Computed values

compound; case; functional; remark; initial-state In 1s core-level binding energy shift relative to the In average in the defect-free film [eV]; initial-state chemical shift of the In 1s XPS binding energy from the same atom's defect-free value [eV]
a-In-Zn-O (cation ratio In:Zn = 2:1); "In atom (bonded to 6 O; to 5 O without the defect; 3.40 Å from the defect) at an O vacancy holding one H (charge +1; as H on metal; the missing O was bonded to 1 In and 2 Zn; nearest metals Zn at 1.9 Å, In at 1.9 Å, Zn at 2.4 Å, In at 3.4 Å and In at 3.5 Å)"; DFT-r2SCAN; "not checked against measurements; a learned potential made the glass; without the cell's charged background, about 0.2 eV higher per unit of positive charge; with the core hole its sign may differ"; 0.43; 0.01